1. bare W(110) surface, reaction Mo(CO)6 → Mo(CO)5* + CO* at a full inhibitor layer of aniline (bound by aniline → C6H6N* + ½ H2; 2.0 per nm²), cell footprint 1.48 nm²: optB88-vdW//r2SCAN+rVV10 (remark: not checked against measurements; other bonds change too) reaction energy (from the separated reactants to the adsorbed products) -3.79 eV
2. OH-terminated amorphous HfO2 (6.7 OH nm⁻²), reaction O-H* + HfCl4 → O-HfCl3* + HCl at a full inhibitor layer of (dimethylamino)trimethylsilane (bound by SiMe3(NMe2) + H* → SiC3H9* + C2H7N; 2.5 per nm²), less one molecule per cell,, cell footprint 1.19 nm²: r2SCAN+rVV10 (remark: not checked against measurements; one patch of a glass that a learned potential made; other bonds change too) reaction energy (from the separated reactants to the separated products) -0.70 eV
3. CCCC(a) → 2 C2(a) over Ru(0001): rev-vdW-DF2 (remark: not checked against measurements) reaction energy (each species adsorbed separately) -0.22 eV
4. surface reaction Mo(NH3)F4(ads) → Mo(NH2)F4(ads) + H(ads) on the Mo/N-terminated (001) plane of β-Mo2N: rev-vdW-DF2 (remark: this method puts whole depositions too far uphill) reaction energy (each species adsorbed separately) -0.46 eV
5. the reaction C2H4* + O* → CH2CH* + OH* on Ir(211): optB88-vdW//rev-vdW-DF2 (remark: not checked against measurements) reaction energy (each species adsorbed separately) -0.05 eV
6. hydrogen abstraction from CH3OH* by acac*, yielding CH3O* and Hacac*, on Rh(111), Hacac: acetylacetone (enol), acac: acetylacetonate: optB88-vdW//rev-vdW-DF2 (remark: not checked against measurements) reaction energy (each species adsorbed separately) -0.05 eV
7. F-terminated Si(111) with one F per top-layer Si atom, etch step (*Si)SiF3 → *SiF + SiF2(g) (SiF2 leaving; once the site has reacted with 2 F2), simulation cell with a 1.15 nm² cross-section parallel to the surface: r2SCAN+rVV10 (remark: this method missed its lab check on desorption; an adsorbed atom starts beneath the surface) reaction energy (to the separated products) 2.04 eV, desorption energy of the gaseous product 0.43 eV
8. the reaction MoOCl4* + Al* → MoOCl3* + AlCl* on Mo(321): rev-vdW-DF2 (remark: this method puts whole depositions too far uphill) reaction energy (each species adsorbed separately) -1.16 eV
9. otherwise clean Si(001)-2×1 with one Ga atom in the nearest like top site not bonded to the site, reaction Cl* + H* → HCl(g) (recombinative desorption) at neighbouring atoms of two dimers in one row (Si-Cl and Si-H), cell cross-section 2.36 nm² parallel to the surface: r2SCAN+rVV10 (remark: not checked against measurements) reaction energy (to the separated products) 2.80 eV, reaction energy (to the adsorbed products, before desorption) 2.43 eV, desorption energy of the gaseous product 0.38 eV
10. reaction of adsorbed EtCp with adsorbed O to form cyclo[C(CHCH3)CHCHCHCH]* and OH* on the Ni(111) surface: rev-vdW-DF2 (remark: not checked against measurements) reaction energy (each species adsorbed separately) -0.07 eV
11. the reaction CH3C(N)NCHO* → CH3C(N)NCO* + H* on Cu(111): r2SCAN+rVV10//rev-vdW-DF2 (remark: not checked against measurements) reaction energy (each species adsorbed separately) 0.60 eV
12. H atom transfer from adsorbed C2H2 to the Si-terminated NbSi2(10-12) surface, leaving CHC*: r2SCAN+rVV10//rev-vdW-DF2 (remark: not checked against measurements) reaction energy (each species adsorbed separately) -0.12 eV
13. amorphous Si4O5N2, reaction Si-N + HF → Si-F + H-N of one molecule with one Si-N bond, at one 1.73 Å bond picked as typical, with the attacked Si bonded to 2 O and 2 N, and the leaving N to 3 Si at angles of 131° and 131° to the bond: r2SCAN+rVV10 (remark: this method missed its lab check on reaction energies; a learned potential made the glass; the attacked bond doesn't fully break) reaction energy (from the free gas and the empty glass, negative if favourable) -0.31 eV
14. Al(CH3)3Cl* + RhCl2* → Al(CH3)2Cl* + Rh(CH3)Cl2* on RhAl(110) (Al/Rh termination): rev-vdW-DF2 (remark: this method puts whole depositions too far uphill; a pose with a barely broken bond is lower) reaction energy (each species adsorbed separately) -0.43 eV
15. decomposition of adsorbed Ta(cyclo[CCHCHCHCH]) to an adsorbed tantalum atom and adsorbed cyclo[CCHCHCHCH] on the silicon-terminated (10-12) surface of TaSi2: r2SCAN+rVV10//rev-vdW-DF2 (remark: this method puts whole depositions too far uphill) reaction energy (each species adsorbed separately) 2.14 eV
16. Si36O75H6 model of amorphous SiO2 with a 1:6 OH-to-Si ratio, reaction Si-O + H2O → Si-OH + H-O of one molecule with one Si-O bond, for one 1.62 Å Si–O bond selected for low product energy, attacked Si coordinated by 4 O, leaving O by 2 Si, Si–O–Si angle 152°: r2SCAN+rVV10 (remark: this method missed its lab check on reaction energies; the glass is a bond-switching model) reaction energy (from the free gas and the empty glass, negative if favourable) -0.86 eV
17. decomposition Ir(CH2CHCH2)(CO)3* → Ir(CH2CHCH)(CO)3* + H* over Si-terminated IrSi(011), indexed with b < a < c: rev-vdW-DF2 (remark: this method puts whole depositions too far uphill) reaction energy (each species adsorbed separately) 0.31 eV
18. 4H-SiC(0001) surface with each outermost Si atom capped by a single H, reaction Si-H* + Hf(NMe2)4 → Si-NMe2* + HfH(NMe2)3 (Hf(NMe2)4 = tetrakis(dimethylamido)hafnium), cell footprint 0.98 nm²: r2SCAN+rVV10 (remark: not checked against measurements; on the hexagonally stacked one of this polytype's two terraces) reaction energy (from the separated reactants to the separated products) 0.81 eV
19. amorphous Si3N4 with 4.3 NH2 and 4.3 NH per nm², reaction [C5H9O2]* + MoO2Cl2 → Cl* + [C5H9O2]MoO2Cl at a full inhibitor layer of pivalic acid (bound by tBuCOOH + NH2* → C5H9O2* + NH3; 3.4 per nm²), less one molecule per cell,, 1.16 nm² cell: r2SCAN+rVV10 (remark: not checked against measurements; its edge-sharing tetrahedra may be unusually reactive; one patch of a glass that a learned potential made; the slab has a lower form) reaction energy (from the separated reactants to the adsorbed products) -0.13 eV, reaction energy (from the separated reactants to the separated products) 0.33 eV
20. amorphous WO3 slab with a surface OH density of 4.1 per nm², modeling the native oxide on tungsten, reaction RuCpEt(CO)2 → Ru(C5H5)(CO)2* + Et* (RuCpEt(CO)2 = dicarbonyl(cyclopentadienyl)(ethyl)ruthenium), cell footprint 1.46 nm²: rev-vdW-DF2//r2SCAN+rVV10 (remark: not checked against measurements; one patch of a glass that a learned potential made) reaction energy (from the separated reactants to the adsorbed products) 0.20 eV
21. CHC(ads) → C2(ads) + H(ads) on Si-terminated tetragonal WSi2(112): rev-vdW-DF2 (remark: not checked against measurements) reaction energy (each species adsorbed separately) 1.04 eV
22. dissociation of adsorbed Al(CH3CH(CH2)CH3)(CH3) into adsorbed Al(CH3CH(CH2)CH3) and CH3 on Al-terminated Al3Ti(110): rev-vdW-DF2 (remark: this method puts whole depositions too far uphill) reaction energy (each species adsorbed separately) 0.04 eV
23. the reaction CH3Cl* → CH3* + Cl* on Si-terminated Mo3Si(110): rev-vdW-DF2 (remark: not checked against measurements) reaction energy (each species adsorbed separately) -1.22 eV
24. the reaction COH* → OH* + C* on Al-terminated RuAl(100): RPBE//rev-vdW-DF2 (remark: not checked against measurements) reaction energy (each species adsorbed separately) -1.60 eV